DFT results

At the DD-r²SCANH with spin-orbit coupling level, Ba(IO3)2 (C2) shows a calculated band gap Eg of 6.63 eV. According to r2SCAN, RaNiO3 (R-3m) has a net magnetization of 0.00 μB per atom. At the r2SCAN level, ordered PtHg0.2Zn0.8(100) (P4/m) shows a γ_surf of 1.45 J/m2. At the HSE06 level, Zn2SnS2Cl4 (P-4m2) shows a calculated smallest direct band-gap energy Eg,dir of 2.96 eV and a calculated Eg (with SOC) of 2.73 eV. At the r2SCAN level, Y2Zr3Ru2(100) (C2/c) shows a γ_surf of 1.24 J/m2. According to r²SCAN+U, Zn2NiO4(001) (P4_122) (non-spin-polarized) (remark: may be polar) has a γ_surf of 1.44 J/m2. At the r²SCAN+rVV10 level, Lu3NbOs4 (P4/mmm) shows a K0 of 188 GPa. According to r²SCAN+rVV10, cubic CdSe (F-43m) (temperature: 300) has a max. principal κL (300 K, BTE, r2SCAN) of 7.12 W/mK, a Tr(κL)/3 of the isotopically pure material at 300 K (BTE, r2SCAN functional) of 7.37 W/mK, a four-phonon contribution to the total scattering rate of heat-carrying phonons at 300 K (dispersion-corrected r2SCAN) of 41 %, a phonon mean free path at 50% cumulative lattice thermal conductivity at 300 K (BTE, r2SCAN) of 151.1 nm, a lattice contribution to the thermal conductivity along a at 300 K (Boltzmann transport, r2SCAN functional) of 7.12 W/mK and a component of the lattice thermal conductivity tensor along b at 300 K (DFT-r2SCAN, BTE) of 7.12 W/mK. Measurements on CdSe (hexagonal, point group 6mm, P63mc) find a thermal conductivity of 6.2 W/(m K) (single crystal, in the basal plane, 293 K). At the AMSET without the carriers' screening of phonons (r²SCAN's bands fitted to HSE06's, with spin-orbit coupling) level, SnSb2Te4 (R-3m) (temperature: 600, bands: hse06, carriers: holes, doping: 19) shows an inverse hole lifetime due to polar phonons in the impurity-free crystal at 600 K of 51.4 per ps and an AMSET thermopower at 600 K for 10¹⁹ cm⁻³ hole doping of 286 uV/K. According to Meep, on r²SCAN+U with the gap of HSE06, CrTi2V2O8 (P1) has a wire grid polarizer contrast ratio at 193 nm of 45.0 dB and a WGP transmittance at 193 nm of 28 %. At the r²SCAN+DMFT at 600 K with no U on the anions, paramagnetic, at long wavelengths level, Ta2V4O9 (P-3c1) (double counting: following, bands: r2scan, kelvin: 600, wavelength: 633) shows a long-wavelength refractive index from DMFT of 2.27. At the HSE06 level, TeO2 (P3_221) shows a calculated band gap Eg of 2.39 eV. Measurements on TeO2 (amorphous) find an optical gap of 3.79 eV (UV optical absorption).